Simulation summary

With r2SCAN+rVV10, we obtain for the band of the O-H stretch of OH bonded to Al (2 modes per cell) at the reacting site before the step Al-O-H* + Hf(NMe2)4 → Al-O-Hf(NMe2)3* + HNMe2 (earlier: AlMe3 monomer binds at O-H and loses Me as CH4, then H2O replaces the grafted group's Me with OH, releasing CH4 (twice)) on hydroxylated α-cristobalite SiO$_{2}$(101) (single silanols, 4.9 OH/nm²) (computational cell 1.6 nm² in area) an average bond length for the stretching mode of 0.956 Å and a bond-projected interatomic force constant in Cartesian coordinates of 52.0 eV/Å².